rev-vdW-DF2 gives RuO3 adsorbate on RuAl(100), Al-terminated a shortest bond from adsorbate Ru to surface Al of 2.44 Å, a shortest bond from adsorbate Ru to surface Ru of 2.87 Å, a shortest bond from adsorbate O to surface Al of 1.81 Å and a longest Ru-O bond length within the adsorbate of 2.06 Å.